DFT results

| Formula | Symmetry | System | Method | Remark | Result |
|---|---|---|---|---|---|
| Ca3MgF8 | Immm | on the lattice of MgCd3F8 | DFT-r2SCAN | - | static dielectric constant ε0 6.5 |
| LaSnSbO6 | P312 | - | DD-r2SCANH | - | calculated direct gap Eg,dir 6.473 eV |
| D022-Mn3Ga | I4/mmm | - | DFT (LDA) | - | formation enthalpy -0.01 eV atom⁻¹ |
| InAlO3 | R3m | +1% uniaxial strain along [11-20] | DFT-r2SCAN | - | c lattice constant 17.90 angstrom; volumetric mass density 5.767 g/cm³; average nearest-neighbour interatomic distance 1.934 angstrom; distance from indium to the closest atom in its first coordination shell 2.160 angstrom; distance from In to its farthest first-shell neighbor 2.190 angstrom; mean transverse normal strain -0.326 % |
| WTiSiC3 | P3m1 | - | DFT-r2SCAN | without LO-TO splitting | highest phonon wavenumber at q = 0 (without LO–TO splitting) 793 cm^-1 |
| Na2AgCl3 (sodium silver chloride) | Immm | (001) plane strained biaxially by +1% | PBEsol+D3(BJ) | - | strain energy 0.595 meV/atom; average in-plane stress (σxx + σyy)/2 (tensile > 0) 0.566 GPa |
| Ta4CrRu3N4 (tantalum chromium ruthenium nitride) | I4mm | - | PET-OMat-S (machine-learned potential) | - | GH 129.0 GPa; Young's modulus (Voigt–Reuss–Hill average) 334.4 GPa; highest Gamma-point phonon wavenumber of the calculated cell 589.9 cm^-1; mixing enthalpy with respect to P4/nmm TaCrN and P4/nmm TaRuN 22.75 meV/atom; Hill-averaged Poisson ratio 0.296; polycrystalline longitudinal sound velocity 5.832 km s⁻¹ |
| BiSbSTe2 | Cm | [010] axis strained uniaxially by -2% | r2SCAN+D3(BJ) | - | strain energy 2.563 meV/atom; longitudinal stress in uniaxial tension (+) or compression (−) -1.345 GPa |